{"formula": "magnesium oxide (MgO)", "case": "+2.4% biaxial strain in the (001) plane, other dimensions held", "xc": "PET-OMAD-S (machine-learned potential)", "E_strained − E_unstrained [meV per atom]": 11.80, "average in-plane stress (σxx + σyy)/2 (tensile > 0) [GPa]": 7.725}
{"formula": "GeSSe", "sg": "No. 156", "case": "-1.5% uniaxial strain along [0001], other dimensions held", "xc": "PET-OMat-S+D3(BJ) (machine-learned potential)", "E_strained − E_unstrained [meV per atom]": 0.246, "longitudinal stress in uniaxial tension (+) or compression (−) [GPa]": -0.410}
{"formula": "rock-salt zirconium carbide", "case": "+3% uniaxial strain along [110]", "xc": "MACE-MPA-0 (machine-learned potential)", "E_strained − E_unstrained [meV per atom]": 15.38, "longitudinal stress in uniaxial tension (+) or compression (−) [GPa]": 11.86}
{"formula": "InBPSb", "sg": "No. 160", "case": "-1.5% biaxial strain in the (0001) plane", "xc": "PET-MAD-S 1.6 (machine-learned potential)", "E_strained − E_unstrained [meV per atom]": 5.786, "average in-plane stress (σxx + σyy)/2 (tensile > 0) [GPa]": -2.823}
{"formula": "rock-salt NaCl", "sg": "Fm-3m", "case": "+0.8% uniaxial strain along [110]", "xc": "PET-OMat-S (machine-learned potential)", "E_strained − E_unstrained [meV per atom]": 0.162, "longitudinal stress in uniaxial tension (+) or compression (−) [GPa]": 0.276}
{"formula": "cesium auride (CsAu)", "sg": "No. 221", "case": "-1% biaxial strain in the (001) plane", "xc": "PBEsol+D3(BJ)", "E_strained − E_unstrained [meV per atom]": 0.411, "average in-plane stress (σxx + σyy)/2 (tensile > 0) [GPa]": -0.197}
{"formula": "ordered ZnS0.5Se0.5", "sg": "No. 156", "case": "+1.6% biaxial strain in the (0001) plane", "xc": "SevenNet-0 (machine-learned potential)", "E_strained − E_unstrained [meV per atom]": 4.063, "average in-plane stress (σxx + σyy)/2 (tensile > 0) [GPa]": 1.819}
{"formula": "AlB2N2P", "sg": "No. 119", "case": "-1.2% biaxial strain in the (001) plane", "xc": "PET-MAD-S 1.6 (machine-learned potential)", "E_strained − E_unstrained [meV per atom]": 3.213, "average in-plane stress (σxx + σyy)/2 (tensile > 0) [GPa]": -4.636}
{"formula": "hawleyite (cadmium sulphide)", "case": "+2% biaxial strain in the (111) plane", "xc": "MACE-MPA-0 (machine-learned potential)", "E_strained − E_unstrained [meV per atom]": 5.668, "average in-plane stress (σxx + σyy)/2 (tensile > 0) [GPa]": 1.706}
{"formula": "zinc oxide (ZnO)", "case": "-2% uniaxial strain along [0001]", "xc": "LDA+U", "E_strained − E_unstrained [meV per atom]": 2.293}
{"formula": "platinum(II) sulfide (PtS)", "sg": "No. 131", "case": "+0.5% uniaxial strain along [001]", "xc": "GFN1-xTB (tight binding)", "remark": "doubtful: it relaxed to a cell whose proportions differ from the given one's by over 8%", "E_strained − E_unstrained [meV per atom]": 0.128, "longitudinal stress in uniaxial tension (+) or compression (−) [GPa]": 0.428}
{"formula": "c-boron nitride", "case": "-4.5% biaxial strain in the (001) plane", "xc": "revTPSS", "E_strained − E_unstrained [meV per atom]": 73.02, "average in-plane stress (σxx + σyy)/2 (tensile > 0) [GPa]": -46.61}